| compound | symmetry | system | measured | theory | remark | result |
|---|---|---|---|---|---|---|
| Nb3Co3GeSi2 | P-6 | Si-site Ga (next to 3 Co and 6 Nb), dopant: Ga, 25% | - | LDA | - | near-Fermi-level density of states (DOS, window half-width ≈ 0.4 eV) 0.895 states/eV per atom; total spin magnetic moment of the cell 0.000 Bohr magnetons; largest atomic spin magnetic moment 0.000 Bohr magnetons |
| rutile SnO2 | P42/mnm | (101) slab, 10.7 Å slab | SnO2 (P42/mnm): electron affinity 4.8 eV | TASK | - | electron affinity (EA) 5.39 eV |
| titanium zirconium molybdenum sulfide Ti2ZrMoS8 | C2/m | - | - | r2SCAN | - | near-Fermi-level density of states (DOS, window half-width ≈ 0.4 eV) 0.291 states/eV per atom; degree of spin polarisation around E_F 72.62 %; largest atomic spin magnetic moment 1.325 Bohr magnetons |
| Fe2NiP | I-4 | (100) surface, 8.9 Å film | - | PBEsol | - | calculated band-gap energy 0.00 eV |
| yttrium manganese aluminum germanide Y3MnAl3Ge2 | P-62m | neutral Y-site vacancy, 27-atom host supercell | - | r2SCAN | not the ground state | near-Fermi-level density of states (DOS, window half-width ≈ 0.4 eV) 0.408 states/eV per atom; degree of spin polarisation around E_F -26.39 %; largest atomic spin magnetic moment 3.409 Bohr magnetons |
| CdZn7S7Se | Pm | neutral S vacancy (site 7 of 7), 32-atom cell | - | HSE06 | - | calculated max. energy gap near E_F 2.217 eV; calculated highest occupied to lowest unoccupied eigenvalue gap 2.217 eV |
| Ga2SeS | Pmn21 | - | - | evGW0@PBEsol | - | calculated band-gap energy 2.34 eV |
| Ti-Ga-Sn compound Ti5Ga2Sn | Fmmm | - | - | OFR2 | - | near-Fermi-level density of states (DOS, window half-width ≈ 0.4 eV) 1.231 states/eV per atom |
| La3FeC3 | Cmcm | (100) surface, 8.6 Å film | - | HSE06 | - | calculated band-gap energy 0.00 eV |
| CoS2O6F2 | P-3 | nanosheet, thickness 1 layer | - | r²SCAN+rVV10 | - | calculated band-gap energy 1.81 eV |
| vanadium chromium molybdenum germanide V3Cr6Mo3Ge4 | P1 | - | - | PBEsol | - | ΔE_f -0.25 eV atom⁻¹ |
| ordered In0.5Al0.5As | P3m1 | - | - | PBEsol | - | calculated band-gap energy 0.55 eV |
| yttrium gallium arsenide Y6GaAs2 | P-62m | (10-10) slab, 6.8 Å slab | - | r2SCAN | - | near-Fermi-level density of states (DOS, window half-width ≈ 0.2 eV) 1.039 states/eV per atom |
| niobium ruthenium germanide NbRu3Ge2 | P4/mmm | (110) slab, 6.3 Å slab | - | r2SCAN | - | near-Fermi-level density of states (DOS, window half-width ≈ 0.2 eV) 0.457 states/eV per atom |
| Sr2RuGa3 | P63/mmc | (10-10) surface, 14.9 Å film | - | PBEsol | - | near-Fermi-level density of states (DOS, window half-width ≈ 0.2 eV) 0.586 states/eV per atom |
| stannite Cu2HgGeS4 | I-42m | Bi substituting for S, 1 in 16 | - | MACE-MPA-0 (machine-learned potential) | - | substitutional energy 1.52 eV |